First-principles data

1. alpha-Al2O3 (R-3c), Zn on Al's site next to Zn on Al's site, charge +1, spin 3/2, about C1 symmetry, nucleus: Al with 6 O at 1.83 to 1.98 Å, 1.95 Å from the atom with the most spin: PBEsol on HSE06 geometries (remark: the ground state is unsure) ²⁷Al CQ 2.85 MHz, integrated spin magnetization in the atom's Voronoi volume -0.006 electrons
2. AlN, complex of an Y substitutional on Al and a Ge substitutional on Al (Y_Al–Ge_Al), charge 0, spin 1/2, about C1 symmetry, nucleus: Al with 4 N at 1.87 to 1.89 Å, 3.17 Å from the atom with the most spin: DFT-HSE06 (remark: this charge is never the stable one) ²⁷Al CQ 1.64 MHz, asymmetry parameter η 0.29, integrated spin magnetization in the atom's Voronoi volume 0.014 electrons, Ns↑ − Ns↓ in the atom's PAW sphere 0.003 electrons, p-orbital spin population in the atom's PAW sphere 0.004 electrons, atomic d spin population ρd (PAW sphere) 0.002 electrons